Simulation summary

monoclinic Ga2O3, Si_Ga–V_Ga complex, charge -1, spin 1/2, on the Ga site with 4 O at a mean 1.84 Å and the Ga site with 4 O at a mean 1.84 Å, about Cs symmetry, nucleus: Ga with 4 O at 1.84 Å, 4.24 Å from the atom with the most spin / r²SCAN on HSE06 geometries (remark: this charge is never the stable one; the isotropic part lacks core polarization; in a test radical the isotropic part was over 25% off the all-electron value) / ⁶⁹Ga isotropic hyperfine coupling -1.98 MHz / dipolar hyperfine coupling T(⁶⁹Ga) (A∥ = A_iso + 2T) 3.56 MHz
GaN, Ga_N, charge -1, spin 1/2, about Cs symmetry, nucleus: Ga with 4 N at 1.92 to 1.96 Å, 4.99 Å from the atom with the most spin, mean of 2 alike / PBEsol on HSE06 geometries (remark: the isotropic part lacks core polarization) / ⁶⁹Ga isotropic hyperfine coupling 45.0 MHz / dipolar hyperfine coupling T(⁶⁹Ga) (A∥ = A_iso + 2T) 3.05 MHz